First-principles data

V3Si contact to 6H-SiC(0001) by r²SCAN with HSE06 band edges (remark: this method failed its lab check) -> n-type barrier height 0.32 eV, p-type barrier height 2.59 eV
Mo3Si contact to c-BN(110) by r2SCAN -> interfacial energy γ 3.80 J m⁻²
Hf2Ga3 contact to GaN(10-10) by r2SCAN -> interfacial energy γ 0.90 J m⁻²
zinc germanium diphosphide (ZnGeP2) (space group I-42d) by dielectric-dependent hybrid r²SCAN -> computed E_CBM − E_VBM with spin-orbit coupling 1.90 eV [experiment: band gap = 2.2 eV]
InAlP (37.5% In)–GaP heterointerface, (001) orientation, at the in-plane lattice constant of GaP by HSE06 + SOC -> CBO (second layer − the first layer) 0.462 eV, VBO (first layer − the second layer) -0.189 eV, computed Eg(first layer) 1.945 eV, computed Eg(second layer) 2.218 eV
YAu contact to 3C-SiC(001) by r2SCAN -> interfacial energy γ 1.67 J m⁻²
Ru3Sb on amorphous ZrO2 by r2SCAN (remark: a learned potential made the glass) -> electrode work function (WF) after interface cleavage 4.472 eV, work of adhesion Wad for rigid separation 0.410 J m⁻²
tetragonal CuAl2(110) on a cubic InAs(110) substrate by r²SCAN+rVV10 -> d_min (film–substrate) 2.44 Å, dipole potential step across the interface 0.28 eV
tetragonal Y2BiO2(103) on a rhombohedral Ba3Nb2O8(01-12) substrate by r²SCAN+rVV10 (remark: this method failed a lab check: work of separation) -> work of interfacial separation 1.01 J m⁻²
cubic Li2Te(110) on top of cubic Gd2O3(110) by r²SCAN+rVV10 with HSE06 band edges (remark: 4f levels left out) -> VBO (film − the substrate) 2.42 eV, CBO (film − the substrate) -0.05 eV
Pd(111) coating on LaScO3(100) (orthorhombic perovskite structure) by r²SCAN+rVV10 (remark: this method failed a lab check: a work of adhesion's change between two substrates) -> work of separation (WoS) 1.45 J m⁻², min(W_sep, 2γ_metal) 1.45 J m⁻², contact angle 103 degrees
tetragonal NbRu(111) on a rhombohedral KHoS2(10-14) substrate by r²SCAN+rVV10 -> d_min (film–substrate) 2.42 Å, dipole potential step across the interface 1.50 eV
PtSTe/TiNBr van der Waals heterostructure by r²SCAN+rVV10 (remark: unreliable, as it has next to no gap) -> binding energy Eb 13.03 meV/Å^2, interface spacing 3.665 Å, interlayer dipole step -0.728 eV
C2/c LuNbO4(010) on P-3m1 La2O3(01-11) by r²SCAN+rVV10 -> work of interfacial separation 1.23 J m⁻², d_min (film–substrate) 1.99 Å, dipole potential step across the interface 1.59 eV
cubic HfW2(111) on a cubic NdSb(100) substrate by r²SCAN+rVV10 -> work of interfacial separation 2.56 J m⁻², d_min (film–substrate) 2.70 Å, CPD 1.18 eV
tetragonal TiAl3(001) on a tetragonal AlInAs2(001) [zincblende (100)] substrate by r²SCAN+rVV10 -> d_min (film–substrate) 2.53 Å, dipole potential step across the interface 0.35 eV